DD-PBE0 on HSE06 geometries run on C (carbon) [Fd-3m], N–N defect pair (N_C–N_C), charge +1, spin 1/2, about D3d symmetry, nucleus: C with 4 C at 1.54 Å, 4.36 Å from the atom with the most spin, mean of 6 alike finished: isotropic ¹³C hyperfine coupling constant = 0.50 MHz, ¹³C anisotropic hyperfine parameter b (A∥ = a + 2b) = 0.20 MHz, spin-up minus spin-down electron count in the atom's Voronoi cell = 0.000 electrons
DD-PBE0 on HSE06 geometries run on 4H-silicon carbide [P63mc], N–Ti defect pair (N_i–Ti_Si), 4H polytype, charge +2, spin 1/2, on the quasi-cubic site of Si, about Cs symmetry, nucleus: C with 3 Si at 1.85 to 1.87 Å and 1 Ti at 1.96 Å, 2.71 Å from the atom with the most spin, mean of 2 alike finished: isotropic ¹³C hyperfine coupling constant = 10.6 MHz, ¹³C anisotropic hyperfine parameter b (A∥ = a + 2b) = 3.84 MHz, spin-up minus spin-down electron count in the atom's Voronoi cell = 0.031 electrons